Relaxed structures from a DFT study of interstitial O near the interface of amorphous Al2O3 on β-Ga2O3(-201)

They can include metastable forms and reference structures, such as a clean host or a free molecule. Learned potentials proposed many of the starting structures, and made any amorphous part.

A periodic cell (Al96Ga120O325, charge +2), relaxed in HSE06:
541
Lattice="10.9108 10.5813 0 -10.2616 10.5813 0 0 0 25.3893" pbc="T T T"
Al 0.437 9.933 0.038
Al 0.777 20.518 0.032
Ga -4.623 8.677 0.135
Ga 5.946 8.698 0.128
Ga 3.658 6.653 0.244
Ga 3.988 17.242 0.215
Ga -0.718 2.262 0.359
Ga -2.445 10.725 0.43
Ga 8.154 10.737 0.435
Ga -0.398 12.829 0.357
Ga 1.993 14.829 0.403
Ga 1.676 4.234 0.45
O 3.364 4.851 0.827
O -5.152 6.943 0.78
O 5.432 6.947 0.772
O 3.683 15.438 0.789
O -2.987 9.074 1.032
O 7.598 9.08 1.014
O 1.307 13.255 1.049
O 0.979 2.667 1.083
O 0.388 5.513 1.076
O -5.835 9.951 1.107
O 4.746 9.962 1.105
O 0.706 16.099 1.058
O -2.207 6.133 1.178
O -0.682 11.05 1.174
O 9.911 11.055 1.177
O -6.39 12.485 1.249
O 4.197 12.497 1.235
O -4.069 14.597 1.168
O 6.523 14.597 1.151
O -1.887 16.715 1.167
O 2.597 7.696 1.3
O -0.111 8.495 1.323
O -8.75 10.425 1.318
O 1.831 10.431 1.318
O -3.619 12.016 1.267
O 6.967 12.02 1.254
O 2.923 18.274 1.283
O 0.213 19.077 1.312
O -1.771 3.39 1.427
O -1.461 13.967 1.407
Ga -4.139 5.889 2.015
Ga -3.82 16.473 2.014
Ga -5.931 14.344 2.094
Ga 4.649 14.35 2.067
Ga -1.905 8.029 2.195
Ga -7.384 9.275 2.166
Ga 3.199 9.284 2.171
Ga -8.194 12.184 2.238
Ga 2.387 12.193 2.221
Ga 1.352 17.772 2.242
Ga -1.583 18.614 2.184
Ga 1.027 7.193 2.258
Ga -5.207 11.378 2.426
Ga 5.382 11.383 2.413
Ga -1.214 4.949 2.491
Ga -3.002 13.486 2.486
Ga 7.586 13.486 2.476
Ga -0.894 15.532 2.474
Ga 0.249 10.115 2.633
Ga 0.574 20.694 2.63
O 4.928 5.32 3.118
O -3.48 7.367 3.147
O 7.105 7.371 3.14
O 3.073 13.802 3.14
O 5.246 15.896 3.102
O 2.753 3.216 3.162
O -0.697 6.719 3.269
O -6.955 10.968 3.304
O 3.631 10.975 3.294
O -4.764 13.109 3.341
O 5.824 13.108 3.329
O -0.376 17.3 3.257
O -2.929 4.639 3.364
O 2.068 6.034 3.437
O -6.307 8.188 3.416
O 4.28 8.193 3.421
O 1.478 8.84 3.415
O -1.341 9.461 3.45
O 9.244 9.458 3.444
O -2.6 15.22 3.363
O 2.389 16.616 3.423
O 1.802 19.415 3.408
O 0.614 1.081 3.483
O -4.14 10.259 3.51
O 6.448 10.261 3.503
O 0.935 11.673 3.472
O -0.068 3.932 3.581
O -1.947 12.353 3.604
O 8.641 12.351 3.601
O 0.251 14.515 3.563
Ga 4.101 17.078 3.947
Ga 3.778 6.502 3.958
Ga -4.609 8.539 4.012
Ga 5.979 8.543 4.009
Ga 1.655 4.361 4.075
Ga -0.264 12.855 4.147
Ga 1.974 14.944 4.056
Ga -0.586 2.268 4.151
Ga -2.479 10.69 4.157
Ga 8.109 10.69 4.155
Ga -0.821 6.877 5.142
Ga -0.497 17.459 5.13
Ga -3.016 4.763 5.212
Ga -7.061 11.099 5.16
Ga 3.528 11.101 5.15
Ga -4.877 13.226 5.2
Ga 5.714 13.224 5.187
Ga -2.694 15.347 5.211
Ga 1.715 19.533 5.248
Ga 1.388 8.953 5.254
O -1.314 5.204 5.732
O 0.86 7.279 5.747
O 3.074 9.434 5.749
O -5.362 11.54 5.721
O 5.227 11.538 5.713
O -0.991 15.789 5.729
O 1.182 17.859 5.738
O -7.513 9.43 5.75
O -3.184 13.665 5.759
O 7.407 13.66 5.752
O 1.51 4.486 5.943
O 3.68 6.603 5.869
O -4.716 8.706 5.896
O 5.874 8.704 5.896
O 4.565 14.417 5.94
O 1.828 15.066 5.925
O 4.001 17.182 5.857
O -0.704 2.386 6.002
O -4.162 5.957 5.951
O -1.966 8.052 5.956
O 0.217 10.164 5.99
O -2.571 10.84 5.998
O 8.021 10.832 5.998
O -8.185 12.291 5.98
O 2.399 12.291 5.967
O -0.386 12.974 5.997
O -6.021 14.417 5.963
O -3.836 16.535 5.966
O -1.635 18.628 5.962
O 0.547 20.741 5.995
Ga 4.863 5.381 6.946
Ga -6.476 8.35 6.936
Ga 4.11 8.351 6.933
Ga 5.188 15.963 6.931
Ga 2.236 16.813 6.946
Ga 0.514 1.134 6.985
Ga 2.69 3.251 6.979
Ga -0.287 4.142 6.991
Ga 1.911 6.232 6.962
Ga -3.525 7.489 6.952
Ga 7.066 7.489 6.955
Ga -1.35 9.589 6.979
Ga 9.245 9.587 6.984
Ga -4.324 10.484 6.975
Ga 6.266 10.483 6.971
Ga 0.834 11.72 6.973
Ga -2.151 12.613 7.017
Ga 8.441 12.609 7.014
Ga 3.015 13.836 6.955
Ga 0.034 14.726 6.983
O 2.536 7.788 7.95
O 2.859 18.362 7.946
O 0.932 2.906 8.002
O -1.847 3.574 8.012
O 3.123 5.032 8
O 0.356 5.665 8.001
O -5.3 7.127 7.97
O 5.289 7.129 7.978
O -3.121 9.232 7.989
O 7.467 9.226 7.996
O -5.864 9.894 7.974
O 4.722 9.894 7.969
O -0.941 11.365 8.002
O 9.651 11.36 8.008
O -3.711 12.031 8.007
O 6.879 12.029 7.997
O 1.251 13.487 7.985
O -1.527 14.162 8.017
O 3.441 15.606 7.975
O 0.682 16.243 7.996
O -2.495 6.429 8.22
O -0.315 8.529 8.222
O -8.71 10.651 8.228
O 1.868 10.656 8.216
O -6.531 12.778 8.226
O 4.056 12.783 8.204
O -4.366 14.913 8.241
O 6.227 14.908 8.211
O -2.174 17.014 8.239
O 0.017 19.11 8.231
Ga 1.385 8.968 8.748
Ga 3.57 11.097 8.73
Ga -3 4.765 8.796
Ga -0.801 6.851 8.785
Ga -7.011 11.089 8.758
Ga -4.848 13.231 8.793
Ga 5.74 13.232 8.774
Ga -2.678 15.349 8.81
Ga -0.471 17.431 8.782
Ga 1.721 19.543 8.76
Ga -5.387 7.244 9.831
Ga 5.198 7.252 9.83
Ga -3.218 9.354 9.846
Ga 1.137 13.619 9.835
Ga 3.336 15.726 9.837
Ga 0.822 3.043 9.857
Ga 3.016 5.15 9.865
Ga 7.375 9.356 9.853
Ga -1.049 11.487 9.851
Ga 9.551 11.487 9.858
O 0.333 1.36 10.416
O 2.519 3.473 10.422
O -3.707 7.683 10.425
O -1.535 9.812 10.419
O 9.059 9.808 10.425
O 0.641 11.945 10.408
O 2.83 14.053 10.399
O 5.018 16.166 10.43
O 4.699 5.602 10.477
O 6.874 7.686 10.459
O -0.337 4.23 10.644
O -6.55 8.428 10.614
O 4.042 8.43 10.632
O 1.269 9.091 10.613
O -4.373 10.56 10.62
O 6.223 10.582 10.595
O -7.11 11.215 10.626
O 3.463 11.224 10.598
O -2.199 12.685 10.645
O 5.646 13.358 10.642
O -0.022 14.804 10.632
O 1.61 19.666 10.627
O -3.087 4.887 10.669
O 1.849 6.33 10.661
O -0.901 6.984 10.656
O 8.403 12.682 10.652
O -4.938 13.353 10.666
O -2.777 15.482 10.698
O 2.185 16.907 10.654
O -0.568 17.56 10.658
Ga 2.453 7.882 11.624
Ga -5.92 9.971 11.609
Ga 4.659 10.017 11.571
Ga -8.876 10.86 11.62
Ga 1.692 10.861 11.601
Ga -3.758 12.092 11.636
Ga 6.833 12.115 11.631
Ga 3.878 13.002 11.64
Ga -1.564 14.223 11.647
Ga 2.815 18.443 11.637
Ga -0.141 19.317 11.648
Ga -1.891 3.656 11.654
Ga 0.279 5.761 11.677
Ga -2.674 6.625 11.705
Ga -0.492 8.731 11.654
Ga -6.697 12.99 11.665
Ga -4.53 15.105 11.725
Ga 6.049 15.108 11.697
Ga 0.623 16.33 11.651
Ga -2.33 17.207 11.713
O 2.883 9.614 12.637
O 0.141 10.282 12.619
O -8.242 12.388 12.644
O 2.335 12.383 12.624
O 0.474 20.869 12.625
O -4.241 6.063 12.696
O -2.047 8.174 12.659
O -7.678 9.608 12.659
O -5.499 11.762 12.722
O 5.079 11.776 12.688
O -3.297 13.879 12.746
O 7.282 13.88 12.735
O -6.099 14.545 12.683
O 4.474 14.538 12.656
O -1.701 18.755 12.664
O -1.445 5.413 12.779
O 0.691 7.535 12.77
O -4.895 8.913 12.843
O 5.711 8.985 12.796
O -1.106 15.981 12.764
O -3.903 16.657 12.813
O 1.047 18.11 12.757
O -0.847 2.59 12.851
O 1.319 4.683 12.864
O 3.446 6.86 12.931
O -2.728 11.029 12.853
O 7.862 11.037 12.857
O -0.539 13.163 12.862
O 1.638 15.257 12.859
O 3.805 17.425 12.949
Ga 5.129 7.36 13.32
Ga -1.022 11.469 13.341
Ga 9.568 11.489 13.33
Ga 0.853 2.999 13.387
Ga 2.984 5.156 13.444
Ga -3.208 9.346 13.409
Ga 7.4 9.356 13.394
Ga 1.174 13.569 13.376
Ga 3.315 15.726 13.445
Ga -5.403 7.261 13.455
Al -7.727 9.728 14.418
Al 2.764 9.748 14.393
Al -5.552 11.792 14.517
Al 5.006 11.831 14.48
Al -3.306 13.901 14.526
Al 7.244 13.963 14.527
Al 0.97 18.214 14.547
Al -1.412 5.482 14.598
Al 0.569 7.633 14.577
Al -1.026 16.047 14.562
O 4.432 10.187 14.871
O -6.095 10.162 14.956
O -3.926 12.317 15.02
O 6.648 12.337 14.988
O -2.004 3.86 15.093
O 0.226 5.967 15.119
O 2.165 8.247 15.134
O -8.887 10.831 15.146
O 1.62 10.831 15.147
O -1.693 14.467 15.116
O 0.574 16.568 15.108
O 2.545 18.819 15.142
O 0.798 2.897 15.221
O 5.394 7.474 15.187
O -1.162 11.549 15.188
O 9.461 11.546 15.182
O 1.079 13.484 15.21
O -4.495 15.084 15.227
O 6.023 15.102 15.214
O -2.138 17.28 15.238
O 2.943 5.065 15.26
O -2.537 6.659 15.329
O -5.218 7.362 15.302
O 7.296 9.428 15.27
O -3.304 9.474 15.257
O 3.234 15.629 15.259
O -0.158 19.392 15.316
O -0.582 8.739 15.397
O -6.653 12.907 15.402
O 3.867 12.895 15.355
Al -3.782 16.7 15.471
Al -4.123 6.065 15.927
Al 5.454 9.161 16.047
Al -8.329 12.306 16.02
Al 2.2 12.295 16.005
Al 10.665 10.399 16.074
Al -2.925 11.196 16.11
Al 7.657 11.272 16.117
Al -6.142 14.515 16.109
Al 4.411 14.482 16.099
Al -0.893 2.727 16.212
Al -4.987 9.03 16.165
Al -0.067 10.337 16.166
Al -0.584 13.276 16.197
Al 8.633 8.414 16.288
Al -2.095 8.257 16.436
Al 1.725 15.739 16.439
Al 1.417 5.17 16.451
Al 2.323 8.321 16.936
Al 2.701 18.876 16.939
O 5.933 10.717 16.996
O 0.151 1.355 17.112
O -4.585 10.676 17.095
O 0.431 11.949 17.123
O -2.274 12.764 17.084
O 8.328 12.806 17.077
O -0.014 4.151 17.193
O 3.919 9.083 17.201
O -1.849 10.145 17.236
O 8.661 10.161 17.233
O 0.228 14.757 17.156
O -3.825 8.037 17.34
O -6.611 9.019 17.251
O -3.512 16.588 17.321
O 1.828 17.374 17.341
O 2.797 4.2 17.431
O -3.637 5.227 17.395
O 1.535 6.785 17.356
O 2.986 14.765 17.422
O 1.391 20.019 17.445
O 6.438 8.211 17.549
O 1.04 9.46 17.451
O 2.921 11.625 17.549
O -7.625 11.591 17.554
O -0.972 17.923 17.631
O 5.803 6.937 17.75
O -1.255 7.165 17.72
O 5.421 14.098 17.666
O -4.975 14.241 17.731
Al -6.15 10.671 17.932
Al 4.407 10.732 17.909
Al 7.31 13.979 18.078
Al -3.278 13.722 18.194
Al -9.163 10.997 18.296
Al 1.397 11.005 18.286
Al -2.36 5.92 18.371
Al -1.954 16.696 18.417
Al 0.342 7.402 18.722
Al 4.135 14.689 18.724
O -1.957 14.924 18.697
Al 0.678 18.112 18.659
Al 3.908 4.146 18.77
Al -2.474 10.974 18.822
Al 8.136 11.145 18.818
Al -0.337 4.094 18.919
Al -0.135 14.697 18.852
O -2.088 4.225 18.951
Al -3.984 8.199 19.118
O 6.937 12.492 19.149
O -3.65 12.353 19.239
Al 6.547 8.345 19.403
O 0.187 16.388 19.492
O 0.125 5.729 19.571
O 2.381 18.449 19.634
O 4.166 5.58 19.737
O -3.118 6.749 19.73
O 2.067 7.895 19.665
O -5.693 8.31 19.71
O -3.052 9.541 19.723
O -5.917 10.987 19.684
O 4.68 11.023 19.655
O 4.478 16.135 19.66
O 4.828 8.372 19.81
O 7.536 9.694 19.759
O 0.682 13.503 19.842
O -2.755 17.455 19.769
O 0.491 2.86 19.854
O -0.305 8.569 19.937
O -1.153 11.229 19.894
O 9.48 11.289 19.887
O 0.015 19.2 19.917
O -9.095 10.736 19.962
O 1.462 10.764 19.958
O -6.757 13.505 19.981
O 3.76 13.512 19.984
Al 3.898 17.735 20.127
Al 3.549 7.175 20.219
Al -5.085 12.593 20.328
Al 5.525 12.648 20.269
Al 1.956 3.065 20.824
Al -6.195 9.673 20.81
Al 2.196 13.662 20.778
Al -0.048 1.282 20.915
Al 1.192 9.105 20.868
Al -1.552 9.561 20.903
Al 9.062 9.649 20.898
Al 4.34 9.777 20.851
Al 0.212 11.841 20.913
Al 1.531 19.681 20.873
O -4.46 14.269 20.975
O 6.107 14.287 20.955
Al 0.311 5.801 21.325
Al 5.329 15.866 21.336
Al 0.577 16.418 21.256
Al 5.013 5.277 21.387
Al -2.62 6.469 21.414
Al -2.286 17.097 21.462
O 1.937 15.274 21.592
O 1.67 4.652 21.671
O -1.362 5.217 21.841
O -6.526 6.841 21.804
O -7.696 9.392 21.772
O 2.866 9.44 21.804
O -1.072 15.8 21.817
O 4.049 6.835 21.883
O -1.958 8.001 21.944
O -0.014 10.227 21.926
O 1.828 12.43 21.928
O -1.633 18.639 21.947
O 0.329 20.829 21.925
O 1.582 1.82 21.956
O 0.884 7.301 22.025
O -4.89 12.024 22.008
O 5.689 12.043 21.961
O 1.166 17.902 21.981
O -4.208 6.222 22.079
O 6.376 6.262 22.069
O -5.066 9.29 22.092
O 5.529 9.324 22.076
O -1.085 2.21 22.243
O -0.821 12.775 22.232
O -2.468 10.518 22.328
O 8.134 10.573 22.333
O 4.564 14.966 22.734
O 4.273 4.368 22.776
Al -5.126 7.621 22.84
Al -4.124 10.613 22.77
Al 6.47 10.656 22.755
Al -4.673 13.682 22.79
Al 5.896 13.706 22.757
Al -1.715 3.721 22.911
Al 5.442 7.66 22.857
Al -1.407 14.296 22.917
Al 2.924 15.357 23.117
Al 2.637 4.757 23.184
Al -1.033 11.215 23.231
Al 9.578 11.243 23.236
O -3.421 3.679 23.476
O -3.101 14.271 23.504
Al -7.505 9.392 23.568
Al 3.063 9.42 23.598
Al 1.728 1.715 23.686
Al -1.98 8.275 23.693
Al 2.017 12.314 23.657
Al 1.262 17.946 23.719
Al -1.662 18.891 23.703
Al 0.958 7.355 23.757
O -3.692 7.952 23.995
O 6.889 7.972 23.99
O -7.225 11.096 24.106
O 3.34 11.132 24.096
O 2.33 14.008 24.1
O 2.038 3.406 24.155
O 2.187 6.128 24.23
O -6.348 8.132 24.188
O 4.245 8.19 24.206
O 2.474 16.709 24.183
O -0.435 17.622 24.236
O -0.741 7.028 24.257
O 1.494 8.941 24.281
O 0.532 11.605 24.348
O 1.822 19.521 24.254
O 0.228 1.026 24.362
O -0.865 4.141 24.42
O -1.194 9.717 24.41
O 9.402 9.737 24.408
O -5.005 12.974 24.427
O 5.571 12.995 24.399
O -0.541 14.738 24.401
O -4.409 10.476 24.515
O 6.161 10.501 24.497
O -2.02 12.244 24.681
O 8.577 12.257 24.684
Al 4.785 11.556 25.143
Al 7.119 13.449 25.142
Al -5.792 11.529 25.163
Al -3.462 13.443 25.17
Al -1.02 5.645 25.316
Al -0.701 16.239 25.3
